Calculated properties

C<sub>10</sub>H<sub>8</sub>N<sub>2</sub>S (space group P-1) was studied in DFT-LDA, where its conduction-band effective mass equals 2.70 m0.